DFT (PBEsol) run on orthorhombic Ba2CdO3 (space group Immm, orthorhombic) finished: average electron effective mass = 0.35 m_0
rVV10 run on CdPSeS2 (space group C2/m) finished: average electron effective mass = 0.21 m_0
DFT (PBEsol) run on hexagonal ordered Ba2.5Sr0.5BPO3 (space group P-6m2, hexagonal) finished: average electron effective mass = 0.88 m_0
DFT (PBEsol) run on trigonal Na3ClBr2 (space group P-3m1, trigonal) finished: average electron effective mass = 0.33 m_0
r2SCAN meta-GGA run on SrSn2Se3 (space group P-3m1) finished: average electron effective mass = 0.20 m_0
r2SCAN meta-GGA run on tetragonal AgAuInBS4 (space group I-4, tetragonal) finished: average electron effective mass = 0.15 m_0
AK13 run on CaZnPb2As4 (space group I-4) finished: average electron effective mass = 0.11 m_0
r2SCAN+D3(BJ) run on monoclinic ordered BeZn2STe1.5Se0.5 (space group C2, monoclinic) finished: average electron effective mass = 0.21 m_0
BLYP run on rhombohedral Sr3In4O9 (space group R3, rhombohedral) finished: average electron effective mass = 0.29 m_0
HSE06 hybrid DFT run on orthorhombic ordered Mg0.25Cd0.25Zn0.5O (space group Cmmm, orthorhombic) finished: average electron effective mass = 0.23 m_0
DFT (PBEsol) run on monoclinic KRbMgZn2Se4 (space group Cm, monoclinic) finished: average electron effective mass = 0.19 m_0
r2SCAN+rVV10 run on monoclinic GaBi3Se3Te3 (space group Pm, monoclinic) finished: average electron effective mass = 0.35 m_0
LDA+U run on monoclinic Sr4TiSnO8 (space group C2/m, monoclinic) (remark: doubtful) finished: average electron effective mass = 2.25 m_0
TASK run on AlInSi2O7 (space group C2) finished: average electron effective mass = 0.54 m_0
DFT (PBEsol) run on monoclinic YAgSn2S4 (space group P2/m, monoclinic) (remark: doubtful) finished: average electron effective mass = 0.33 m_0
r2SCAN meta-GGA run on orthorhombic Rb2Na2TiSe4 (space group C222, orthorhombic) (remark: doubtful) finished: average electron effective mass = 2.15 m_0
optPBE-vdW run on orthorhombic GaAl2B2N5 (space group Imm2, orthorhombic) finished: average electron effective mass = 0.44 m_0
optPBE-vdW run on Sn3SSe5 (space group P3m1) finished: average electron effective mass = 0.35 m_0
HSE06 hybrid DFT run on orthorhombic GaAsO4 (space group Cmmm, orthorhombic) finished: average electron effective mass = 0.26 m_0
HSE03 run on orthorhombic ordered In0.8Al0.2Sb (space group Imm2, orthorhombic) finished: average electron effective mass = 0.03 m_0
r2SCAN meta-GGA run on trigonal LiYTe2 (space group P-3m1, trigonal) finished: average electron effective mass = 0.50 m_0
DFT-LDA run on rhombohedral ordered BiSbS1.5Se1.5 (space group R3m, rhombohedral) finished: average electron effective mass = 0.19 m_0
DFT (PBEsol) run on CsCdCuSe2 (space group Cmme) finished: average electron effective mass = 0.25 m_0
WC run on NaLi5Cl3Br3 (space group P1) finished: average electron effective mass = 0.44 m_0
DFT (PBEsol) run on monoclinic MgCdVO4 (space group Cm, monoclinic) (remark: doubtful) finished: average electron effective mass = 1.57 m_0
r2SCAN meta-GGA run on orthorhombic CaInICl2 (space group Cmc2_1, orthorhombic) finished: average electron effective mass = 1.66 m_0
r2SCAN meta-GGA run on CsNaPtH2 (space group R3m) finished: average electron effective mass = 0.66 m_0
optB86b-vdW run on hexagonal Mg2ZnBN3 (space group P6_3/mmc, hexagonal) finished: average electron effective mass = 0.22 m_0
r2SCAN meta-GGA run on NaGaIn2Br6 (space group R-3) finished: average electron effective mass = 0.87 m_0
HSE06 hybrid DFT run on monoclinic KSeO2H (space group P2_1/m, monoclinic) (remark: doubtful) finished: average electron effective mass = 0.76 m_0
HSE06 hybrid DFT run on monoclinic Au3AlGa2O6 (space group C2/m, monoclinic) finished: average electron effective mass = 0.46 m_0
r2SCAN meta-GGA run on tetragonal ordered Ba0.8Ca0.2Te (space group I4/mmm, tetragonal) (remark: doubtful) finished: average electron effective mass = 0.40 m_0